Simulation summary

formula & system & theory & result \\
\hline
the reactant complex of the gas-phase reaction MoO2Br2 + HOSiH2OSiH2OH → MoO2(OSiH2OSiH2OH)Br + HBr & singlet; second reactant: a molecular model of a pair of neighbouring silanols; surface modeled: silica & ωB97X-D3(BJ) & entropy at 298 K and 1 bar relative to the separated reactants -213.5 J/(mol K); Mo-O distance (additional bond between the two reactants) 2.40 Å; Mo-O Mayer bond order (additional bond between the two reactants) 0.22; total Hirshfeld charge on the first reactant's atoms -0.14 e \\
post-reaction complex of the silylation SnCl₂ + Si₂H₆ → Sn(SiH₃)Cl + SiH₃Cl in the gas phase & singlet state & ωB97X-D3(BJ) & entropy at 298 K and 1 bar relative to the separated reactants -132.6 J/(mol K); total Hirshfeld charge on the first reactant's atoms -0.04 e \\
reactant complex of the gas-phase ligand exchange Pt(acac)2 + BH3 → PtH(acac) + BH2OC(CH3)(CHC(CH3)(O)) & singlet; acac: acetylacetonate & ωB97X-D3(BJ) & entropy at 298 K and 1 bar relative to the separated reactants -132.7 J/(mol K); C-B distance (additional bond between the two reactants) 1.83 Å; C-B Mayer bond order (additional bond between the two reactants) 0.56; total Hirshfeld charge on the first reactant's atoms 0.39 e \\
the reactant complex of the gas-phase oxidative addition MoCp(CO)(NO) + CH3OH → MoH(CH3O)Cp(CO)(NO) & singlet & ωB97X-D3(BJ) (ωB97X-V for some structures) & entropy at 298 K and 1 bar relative to the separated reactants -163.9 J/(mol K) \\